Computed values

- lanthanum nickel indium silicide La2Ni4InSi3 [P-4m2]: LAK (remark: doubtful: it includes the strain energy of another functional's geometry) formation energy per atom -0.55 eV per atom
- CoNi7 [Fm-3m]: LDA magnetic moment 0.73 μB per atom
- tungsten germanide WGe2 [I4/mmm], -1.2% biaxial strain in the (110) plane: optB88-vdW volume 15.6 A^3/atom
- C15 PuAl2: r²SCAN (remark: not the ground state) formation energy per atom -0.52 eV per atom; vs experiment: formation enthalpy = -141.9 kJ/mol
- Fe4PtNi [Cmmm], +1.6% biaxial strain in the (001) plane: PBEsol+SOC density of states within about 0.2 eV of the Fermi energy 0.916 states/eV per atom, maximum atom-resolved spin moment 2.576 μB, maximum absolute local orbital moment 0.064 μB
- Na2ScSbS4 [P2/m]: GGA-PBEsol electron band mass 0.83 m0
- MnP-type PdSi, at 3 GPa: optPBE-vdW density of states within about 0.2 eV of the Fermi energy 0.254 states/eV per atom
- intermetallic K2Al3 [I4/mmm]: GW (G0W0@PBE) calculated direct band gap 0.874 eV
- uranium oxide UO3 [P6/mmm]: PET-OMat-S (machine-learned potential) lowest ω_opt(Γ) (< 0 if imaginary) -175.3 cm-1
- Ba2Cr4As4N [Pmmm], spins alternating (100) planes: GGA-PBEsol magnetic moment 0.06 μB per atom
- intermetallic Ta4AlSn [I422]: LDA density of states within about 0.2 eV of the Fermi energy 0.722 states/eV per atom
- intermetallic RhPd [I4_1/amd], +3% uniaxial strain along [001], other dimensions held: PBEsol+DMFT largest long-lived d-shell local moment in the paramagnetic state 0.285 μB, instantaneous d-shell moment (maximum over sites) 1.323 μB, quasiparticle mass enhancement factor m*/mb 1.317